Calculated properties

When arsenic selenide (As2Se3) (C2/m) (-1.5% uniaxial strain parallel to [100]) is calculated with rVV10, the E_strain is 0.743 meV/atom and the σ_uniaxial (tensile > 0) is -0.661 GPa.
We ran mBEEF on InGaAl2N4 (I-42m) (ε_biax = -2.4% in the (001) plane) and found that its E_strain is 12.07 meV/atom and its mean biaxial stress (tension positive) is -5.842 GPa.
When AgCuCdSiTe4 (I-4) (ε_biax = +2% in the (110) plane) is calculated with mBEEF, the E_strain is 5.238 meV/atom and the mean biaxial stress (tension positive) is 1.586 GPa.
We ran DFT (PBEsol) on Cu2SiS3 (Cmc21) (ε_biax = +1.5% in the (010) plane) and found that its E_strain is 3.917 meV/atom and its mean biaxial stress (tension positive) is 2.430 GPa.
We ran r2SCAN meta-GGA on MgHg5Se4Te2 (P3m1) (+2% biaxial strain in the (0001) plane) and found that its E_strain is 5.910 meV/atom and its mean biaxial stress (tension positive) is 1.504 GPa.
We ran r2SCAN meta-GGA on ordered Sn0.125Ge0.125Si0.75 (Pm) (strained +1.5% in shear between [100] and [001]) and found that its E_strain is 0.711 meV/atom and its shear stress is 0.689 GPa.
We ran DFT-LDA on NaBrF2 (P63/mmc) (-0.5% uniaxial strain parallel to [0001]) and found that its E_strain is 0.075 meV/atom and its σ_uniaxial (tensile > 0) is -0.273 GPa.
When Rb2Li2TeSe (Imma) (+1% uniaxial strain parallel to [001]) is calculated with mBEEF, the E_strain is 0.173 meV/atom and the σ_uniaxial (tensile > 0) is 0.234 GPa.
We ran PET-OMat-S (machine-learned potential) on aluminum antimonide (AlSb) (F-43m) (ε_biax = +0.8% in the (110) plane) and found that its E_strain is 1.306 meV/atom and its mean biaxial stress (tension positive) is 0.837 GPa.
We ran AM05 on zinc-blende CdSe (F-43m) (-0.8% uniaxial strain along [111]) and found that its E_strain is 0.192 meV/atom and its σ_uniaxial (tensile > 0) is -0.481 GPa.
When face-centered tetragonal indium (+3% biaxial (100) strain at constant perpendicular cell length) is calculated with rev-vdW-DF2 (remark: doubtful), the E_strain is 11.70 meV/atom.
When 2H-SiC (P63mc) (+0.5% uniaxial strain along [11-20]) is calculated with GFN1-xTB (tight binding), the E_strain is 0.310 meV/atom and the σ_uniaxial (tensile > 0) is 1.751 GPa.